Calculated properties

compound & system & method & remark & result \\
\hline
Si–Si oxidation reaction between the HO$_{2}$⁻ anion and the Si(OH)$_{3}$–SiH$_{2}$F molecular cluster model of silicon in water & 3 more waters included explicitly, 1 mol dm⁻³ etchant, oxidation proceeds stepwise & r²SCAN-D4/SMD//B3LYP-D4 & this method missed its lab check; the change with temperature is unreliable & base-10 logarithm of the per-bond Eyring rate in s⁻¹ at 80 °C and an etchant concentration of 1 mol L⁻¹ 12.0 \\
wet-etch step in which H$_{3}$PO$_{4}$ in water breaks the Si-C bond of the SiC or SiCO model cluster Si(OH)F$_{2}$-CH$_{2}$SiH$_{3}$ & 3 additional explicit water molecules, 1 M etchant, associative mechanism & PBE0-D3(BJ)/SMD//B3LYP-D4 & this method missed its lab check; the change with temperature is unreliable & base-10 logarithm of the per-bond Eyring rate in s⁻¹ at 80 °C and an etchant concentration of 1 mol L⁻¹ -12.2; base-10 logarithm of the per-bond Eyring rate in s⁻¹ at 160 °C and an etchant concentration of 1 mol L⁻¹ -9.6 \\
cleavage of the Si–N bond in the silicon nitride model cluster Si(NHSiH$_{3}$)(NH$_{2}$)$_{2}$-NH$_{2}$ by aqueous HF$_{2}$⁻ in the presence of NH$_{4}$⁺ & explicit solvation by 3 extra waters, 1 molar etchant in preassociated form, associative channel & LC-ωPBE-D3(BJ)/SMD//B3LYP-D4 & this method missed its lab check; the change with temperature is unreliable; ωB97M-V's Si-N barriers are far below those from measured etch rates & per-bond log10 TST rate (rate in s⁻¹) for 1 M preassociated etchant at T = 80 °C 8.3 \\
scission of the Si-N bond of Si(NH$_{2}$)$_{2}$(OH)-NHSiH$_{3}$ (a Si3N4 model cluster) by HF$_{2}$⁻ in aqueous solution & no further explicit waters, etchant at 1 mol/L, associative path & LC-ωPBE-D3(BJ)/SMD//B3LYP-D4 & this method missed its lab check; the change with temperature is unreliable; probably overstates the barrier, as another protonated group would leave first; with so few waters the barrier may be far off; ωB97M-V's Si-N barriers are far below those from measured etch rates & base-10 logarithm of the per-bond Eyring rate in s⁻¹ at 80 °C and an etchant concentration of 1 mol L⁻¹ 1.5 \\